According to harmonic transition-state theory on optB88-vdW//rev-vdW-DF2, the MoBr₄* + SiI₃* → MoBr₃* + SiBrI₃* step on the (112) surface of tetragonal MoSi₂ with Si termination (remark: the same calculation in rev-vdW-DF2 missed its lab check on barriers; close to its periodic image, so may depend on the cell's size; the path may rise further; only an estimate, as no saddle converged) has a log10 of the forward rate constant in s⁻¹ (200 °C, per site at unit coverages) of -4.2, a log10 of the forward rate constant in s⁻¹ (300 °C, per site at unit coverages) of -1.3, a log10 of the forward rate constant in s⁻¹ (400 °C, per site at unit coverages) of 0.8 and a log10 of the backward rate constant in s⁻¹ (300 °C, per site at unit coverages) of -3.9. At the ωB97X-D3(BJ) level, gaseous Ru(allyl)Cl(CO)2⁻ (doublet, anion of: (allyl)dicarbonylchlororuthenium) shows a Hirshfeld spin population on the allyl ligand of 0.11, a Hirshfeld spin population on the Cl atom of 0.05, a lowest Hirshfeld spin population on one carbonyl ligand of 0.03 and a highest Hirshfeld spin population on one carbonyl ligand of 0.10.